DFT (PBEsol) run on ZrTi4N5 (space group Immm), at 1.5 GPa finished: unit-cell parameter a = 3.017 Å, cell parameter along the b axis = 4.287 Å, cell length c = 15.14 Å, density = 5.982 g/cc, ⟨dNN⟩ = 2.105 Å, minimum first-shell distance around Ti = 2.092 Å
DFT (r2SCAN) run on Cd₇ZnSe₈ (space group P3m1) finished: unit-cell parameter a = 4.294 Å, cell length c = 28.20 Å, density = 5.473 g/cc, ⟨dNN⟩ = 2.618 Å, minimum first-shell distance around Zn = 2.457 Å, maximum distance from Zn to its first-shell neighbors = 2.571 Å
DFT (PBEsol) run on Rb₄TiPtBr₁₂ (space group P-3m1) finished: unit-cell parameter a = 7.262 Å, cell length c = 12.65 Å, density = 4.436 g/cc, ⟨dNN⟩ = 2.725 Å
DFT (PBEsol) run on Bi₄PO₄I (space group C2/m), +1.5% biaxial strain in the (001) plane finished: unit-cell parameter a = 12.89 Å, cell parameter along the b axis = 3.918 Å, cell length c = 8.050 Å, density = 8.952 g/cc, ⟨dNN⟩ = 2.432 Å, minimum first-shell distance around O = 2.216 Å